compound  system  theory  remark  energy of reactive adsorption from the gas phase, negative for exothermic adsorption [eV]
WCl5 adsorbed on α-cristobalite SiO2(101) with 4.9 Si-CH3 per nm²  coverage 0.61 per nm², reacted: split into WCH3Cl4 (with CH3 from the surface, unbound) and Cl (on Si), 1 W-Cl bond opened  RPBE-D3//r²SCAN+rVV10  not checked against measurements; other products may be lower  -0.39
Cl2 adsorbed on bare Ni(111)  coverage 1.20 per nm², reacted: split into 2 × Cl (on Ni), 1 Cl-Cl bond opened  r²SCAN+rVV10  this method missed its lab check  -5.16
B2H6 adsorbed on the clean m-HfO2(001) surface  coverage 0.95 per nm², reacted: split into BH2 (on Hf and O) and BH4 (on Hf), 2 B-H bonds opened  RPBE-D3//r²SCAN+rVV10  not checked against measurements; the surface is metastable, as it has a lower form; other products may be lower  -1.78
SiH2Cl2 adsorbed on AlN(0001), with three F for every four top Al atoms  coverage 1.00 per nm², reacted: split into SiH2Cl (on Al and F) and Cl (on Al), 1 Si-Cl bond opened  HSE06-D3//r²SCAN+rVV10  not checked against measurements; the slab has an unscreened polarization field; other products may be lower  -2.19
SiH(NMe2)3 adsorbed on fluorinated anatase TiO2(101), with 5.2 terminal F and 5.2 bridging F per nm²  coverage 0.86 per nm², reacted: SiC6H19N3F (with F from the surface, unbound), 1 Si-H bond opened and 1 N-H bond formed  rev-vdW-DF2//r²SCAN+rVV10  not checked against measurements; electrons probably enter the slab's conduction band, so it's sensitive to the cell and method; other products may be lower  -2.61
TSA adsorbed on bare Ti(0001)  coverage 0.84 per nm², reacted: split into Si3NH3 (on Ti) and 6 × H (on Ti), 6 Si-H bonds opened  r²SCAN+rVV10  this method missed its lab check; may include a change of the slab's magnetic state; the slab's magnetism is unchecked; the slab's magnetism is probably much exaggerated  -9.65
hexafluoroacetylacetone (enol) adsorbed on GaN(0001), with NH2 on three in four of the top Ga atoms and NH3 on the rest  coverage 0.95 per nm², reacted: split into C5HO2F6 (unbound) and H (on N), 1 O-H bond opened  RPBE-D3//r²SCAN+rVV10  not checked against measurements; the slab has an unscreened polarization field; other products may be lower  -1.25
SiBr4 adsorbed on bare cubic TaN(100), distorted  coverage 0.65 per nm², reacted: split into SiBr2 (on N and Ta) and 2 × Br (on Ta), 2 Br-Si bonds opened  r²SCAN+rVV10  this method missed its lab check; the thin slab distorts; the surface is metastable, as it has a lower form; other products may be lower  -4.98
SiH2(NHtBu)2 adsorbed on fluorinated bixbyite In2O3(111), with 3.4 bridging F per nm²  coverage 0.56 per nm², reacted: split into SiC8H21N2 (on In and O) and H (on O), 1 Si-H bond opened  RPBE-D3//r²SCAN+rVV10  not checked against measurements; electrons probably enter the slab's conduction band, so it's sensitive to the cell and method; other products may be lower  -2.42
SiHMe3 adsorbed on Si0.5Ge0.5(100), with OH on each dimer's Si and H on its Ge, on alternate sides of the row  coverage 0.82 per nm², reacted: split into SiC3H10O (with OH from the surface, unbound) and H (on Si), 1 Si-H bond opened  r²SCAN+rVV10  not checked against measurements; one random arrangement of the alloy; other products may be lower  -0.81
SiH2I2 adsorbed on Si(100)-(2×1) with one NH2 and one H per dimer, all NH2 on the same side of the row  coverage 0.85 per nm², reacted: split into SiH2I (on N) and I (unbound), 1 I-Si bond opened  ωB97M-V//r²SCAN+rVV10  not checked against measurements; other products may be lower  -0.85
WCl5 adsorbed on W(110)-(2×1)-O with 0.5 ML O in threefold hollows  coverage 0.88 per nm², reacted: split into WCl4 (on O and W) and Cl (on W), 1 W-Cl bond opened  vdW-DF2  not checked against measurements; other products may be lower  -1.83
F2 on clean hexagonal La2O3(0001)  coverage 0.83 per nm², reacted: split into 2 × F (on La), 1 F-F bond opened  RPBE-D3//r²SCAN+rVV10  not checked against measurements  -4.85
SiHCl3 on amorphous Al2O3 with fluorine at 7.2 per nm²  coverage 0.90 per nm², reacted: split into SiHCl2 (on O) and Cl (on Al), 1 Si-Cl bond opened  RPBE-D3//r²SCAN+rVV10  not checked against measurements; one small patch, and a learned potential made the glass; the surface is metastable, as it has a lower form; other products may be lower  -1.09
diethylzinc on a clean rhenium (0001) surface  coverage 0.95 per nm², reacted: split into ZnC2H5 (on Re) and C2H5 (on Re), 1 Zn-C bond opened  r²SCAN+rVV10  this method missed its lab check  -2.93
O2 adsorbed on bare GaP(110)  coverage 0.80 per nm², reacted: split into 2 × O (on Ga and P), 1 O-O bond opened  ωB97M-V//r²SCAN+rVV10  the same calculation in r2SCAN+rVV10 missed its lab check; other products may be lower  -5.10
RuO4 adsorption on the pristine TiN(111) slab with Ti termination  coverage 1.08 per nm², reacted: split into Ru (on Ti) and 4 × O (on Ti), 4 Ru-O bonds opened  r²SCAN+rVV10  this method missed its lab check; the slab's magnetism is unchecked; the slab's magnetism is probably much exaggerated; other products may be lower  -19.87
Sn(NMe2)4 adsorbed on bare Al(111)  coverage 0.91 per nm², reacted: split into SnC6H18N3 (on Al) and C2H6N (on Al), 1 Sn-N bond opened  r²SCAN+rVV10  this method missed its lab check; other products may be lower  -3.31
HCOOH adsorbed on hydroxylated wurtzite ZnO(0001) with 5.6 bridging OH per nm²  coverage 0.92 per nm², reacted: split into OH (on Zn) and CHO (on O and Zn), 1 C-O bond opened  HSE06-D3//r²SCAN+rVV10  not checked against measurements; the slab has an unscreened polarization field; other products may be lower  -2.19
Si2Cl6/GaAs(110), clean surface  coverage 0.74 per nm², reacted: split into Si2Cl5 (on As) and Cl (on Ga), 1 Si-Cl bond opened  rev-vdW-DF2//r²SCAN+rVV10  the same calculation in r2SCAN+rVV10 missed its lab check; other products may be lower  -1.20
H2O2 adsorbed on the clean Cu(100) surface  coverage 0.99 per nm², reacted: split into 2 × OH (on Cu), 1 O-O bond opened  RPBE  the same calculation in r2SCAN+rVV10 missed its lab check; other products may be lower  -3.10
SiMe3Cl adsorbed on bare TaC(100)  coverage 0.78 per nm², reacted: split into SiC3H9 (on C and Ta) and Cl (on Ta), 1 Si-Cl bond opened  rev-vdW-DF2  the same calculation in r2SCAN+rVV10 missed its lab check; other products may be lower  -1.15
SiH3(NMe2) adsorbed on bare TiC(100)  coverage 0.82 per nm², reacted: split into SiC2H8N (on C and Ti) and H (on C), 1 Si-H bond opened  vdW-DF2  the same calculation in r2SCAN+rVV10 missed its lab check; other products may be lower  -1.68
pyridine adsorbed on Ge(100)-(2×1), with one SH and one H on each dimer, and every SH on the same side of the row  coverage 0.78 per nm², reacted: C5H6N (with H from the surface, unbound)  r²SCAN+rVV10  not checked against measurements; other products may be lower  -0.74
SiH2I2 adsorbed on fluorinated bixbyite Y2O3(111) with 3.1 bridging F per nm²  coverage 0.52 per nm², reacted: split into SiH2I (on O and Y) and I (on Y), 1 I-Si bond opened  RPBE-D3//r²SCAN+rVV10  not checked against measurements; other products may be lower  -2.80
β-Si3N4(0001) surface bearing 6.0 OH and 6.0 NH per nm², with adsorbed ClF3  coverage 0.67 per nm², reacted: split into F2Cl (unbound) and F (unbound), 1 Cl-F bond opened  rev-vdW-DF2//r²SCAN+rVV10  not checked against measurements; the surface is metastable, as it has a lower form; other products may be lower  -1.50